MS0 predicts that WNb₂Al in No. 123 has a theoretical band gap E_g of 0.00 eV. AM05+U predicts that ZnGdPtGe₂ in No. 119 has a magnetization M of 1.42 μ_B/atom. DFT-PBEsol gives Mg₂TiCu in No. 139 an elastic constant C33 of 93.67 GPa, an elastic constant C44 of 65.27 GPa, a Poisson's ratio (Voigt–Reuss–Hill average) of 0.246, a v_L (polycrystal) of 5.776 km s⁻¹, a polycrystalline transverse sound velocity of 3.350 km s⁻¹ and a Debye temperature from elastic wave velocities of 428.7 K. DFT-PBEsol gives Sc₃Te₂Se in No. 164 (-1.5% uniaxial deformation along [0001]) a V/N of 22.7 Å³/atom. DFT-HSE06 predicts that Cu₂HgPbS₄ in No. 121 (2 GPa) has a V/N of 21.6 Å³/atom. DFT-PBEsol gives CsSnF₂Br in No. 8 a minimum first-shell coordination distance d_min of Sn of 2.061 angstrom and a distance from Sn to its farthest first-shell neighbor of 2.061 angstrom. BLYP predicts that MnSnF₆ in No. 148 (remark: not the ground state) has a largest local magnetic moment (spin contribution) of 4.543 μB. r²SCAN0 predicts that SrGaBS₄ in No. 125 has a theoretical smallest direct gap of 4.608 eV. Experimentally, unstrained GaAs (phase not stated) has a band gap of 1.42 eV (298 K, direct, intrinsic). DFT (LDA) gives WZ gallium(III) arsenide (-1.5% biaxial strain parallel to (112̄0), zero out-of-plane strain) a theoretical band gap E_g of 0.60 eV. DFT-PBEsol predicts that Pd₄ZnCuAl₂ in No. 65 has an average DOS within approximately ±0.4 eV of the Fermi level of 0.313 states/eV per atom, a polycrystalline shear modulus in the Voigt-Reuss-Hill approximation of 63.02 GPa, a Hill Young's modulus E_H of 169.0 GPa, a maximum phonon frequency at Γ (simulation cell) of 296.6 cm^-1, a ΔE_mix vs. I4/mmm Pd₂CuAl and I4/mmm Pd₂ZnAl of 1.795 meV atom⁻¹ and a Poisson's ratio (Voigt–Reuss–Hill average) of 0.341. r²SCAN+D3(BJ) gives KNaLiVSe₄ in No. 82 (remark: doubtful) a mean clamped-ion dielectric constant of 5.481 and a direction-averaged n(0) of 2.341. DFT-HSE06 predicts that Li₂MgH₄ in No. 139 has a lowest optical-branch frequency at the BZ center (negative for an imaginary mode) of -331.3 cm^-1. PET-OMat-S (machine-learned potential) gives NbRh in No. 10 a lowest optical-branch frequency at the BZ center (negative for an imaginary mode) of 82.58 cm^-1. PET-OMAD-S (machine-learned potential) gives FeCoAl₂ in No. 225 (5 GPa) a v_L (polycrystal) of 7.672 km s⁻¹, a polycrystalline transverse sound velocity of 4.455 km s⁻¹ and a Debye temperature from elastic wave velocities of 661.4 K. vdW-DF-cx gives ScHfAl₄ in No. 216 a V/N of 17.4 Å³/atom. MS2 predicts that TaZr₂TiN₄ in No. 25 has an average DOS within approximately ±0.2 eV of the Fermi level of 0.384 states/eV per atom. BEEF-vdW gives trilithium nitride (Li₃N) in No. 221 (ε = +2% along [001], all other strain components zero) an energy relative to the unstrained structure of 1.705 meV atom⁻¹ and a uniaxial stress (+ tensile, − compressive) of 2.161 GPa. BLYP gives Mg₄SSe₃ in No. 221 (+0.8% uniaxial deformation along [110]) a V/N of 21.4 Å³/atom. Measurements on CdS (wurtzite, zincblende) find a band gap of 2.42 eV (300 K, direct). SCAN0 predicts that rock-salt cadmium(II) sulfide has a theoretical band gap E_g of 2.17 eV. DFT-r2SCAN predicts that Ba2CuAuO4 in P4/mmm (-3% biaxial strain in the (100) plane, other dimensions held) has a lowest optical-branch frequency at the BZ center (negative for an imaginary mode) of 75.32 cm^-1. DFT-PBEsol predicts that Ti₃Ag₂Ga in No. 123 has an electrical resistivity at 300 K of 26.2 μΩ·cm. MS-B86bl predicts that Mg₃Cd in No. 221 has a theoretical band gap E_g of 0.00 eV. GFN1-xTB (tight binding) predicts that CaMgTi₄O₈ in No. 38 has an average DOS within approximately ±0.4 eV of the Fermi level of 0.963 states/eV per atom, a polycrystalline shear modulus in the Voigt-Reuss-Hill approximation of 79.48 GPa, a Hill Young's modulus E_H of 202.0 GPa, a maximum phonon frequency at Γ (simulation cell) of 665.2 cm^-1, a ΔE_mix vs. Cmcm CaTi₂O₄ and Cmcm MgTi₂O₄ of -42.38 meV atom⁻¹ and a Poisson's ratio (Voigt–Reuss–Hill average) of 0.271. DFT-r2SCAN gives TiCuAg in No. 107 a lowest optical-branch frequency at the BZ center (negative for an imaginary mode) of 168.5 cm^-1. DFT-PBEsol predicts that BaLaPt₂Zn₂ in No. 164 has a V/N of 23.4 Å³/atom. optB88-vdW gives ScRhPt2 in P4/mmm (+1% uniaxial strain along [100]) a V/N of 15.8 Å³/atom. DFT (LDA) gives InGa₃O₆ in No. 8 a V/N of 11.2 Å³/atom. DFT-r2SCAN gives KScTe₂ in No. 194 (lattice fixed to that of RbScTe₂) a low-frequency dielectric constant of 15.3. DFT-PBEsol gives ferrosoferric oxide (Fe₃O₄) in No. 227 (5 GPa) a lowest optical-branch frequency at the BZ center (negative for an imaginary mode) of 172.9 cm^-1. SevenNet-l3i5 (machine-learned potential) predicts that LaPdBi₂ in No. 129 has an E_f of -0.74 eV atom⁻¹. DFT-r2SCAN gives Y₃ZnAlIn in No. 139 a theoretical band gap E_g of 0.00 eV. DFT-HSE06 gives MgScCu2 in Fm-3m (+1% biaxial strain in the (111) plane) a V/N of 16.7 Å³/atom.